AuBaFS (Cmme) by DFT-r2SCAN → highest phonon frequency 331 cm-1, highest longitudinal phonon frequency at gamma 331 cm-1, mean phonon frequency 157 cm-1, Debye temperature of the mean phonon frequency 301 K, widest phonon gap 0 cm-1, zero point energy 29.2 meV/atom
Ge2NaO6Sc (C2/c) by DFT-r2SCAN → highest phonon frequency 936 cm-1, highest longitudinal phonon frequency at gamma 936 cm-1, mean phonon frequency 384 cm-1, Debye temperature of the mean phonon frequency 737 K, widest phonon gap 177 cm-1, zero point energy 71.5 meV/atom